DFT results

F-substituted H:Si(100)-(2×1) (6.8 F/nm² replacing H, originally one H per dimer atom), recoil ejection of F from the surface, outward normal impulse on an outermost fluorine atom bound to 1 surface silicon atom, recoil energy 6.914 eV, one trajectory in a 1.18 nm² simulation cell at 0 K by r2SCAN molecular dynamics → height of the F atom above its initial position at 6.73 fs 0.53 angstrom, height of the F atom above its initial position at 14.88 fs 1.06 angstrom, height of the F atom above its initial position at 25.39 fs 1.58 angstrom, height of the F atom above its initial position at 36.53 fs 2.01 angstrom, height of the F atom above its initial position at 53.04 fs 2.52 angstrom, height of the F atom above its initial position at 72.19 fs 3.02 angstrom